DFT results

| crystal | symmetry | functional | maximum polar-mode LO frequency ω_LO [1/cm] |
|---|---|---|---|
| CuAlCr4Se8 | F-43m | r²SCAN and HSE06 | 353 |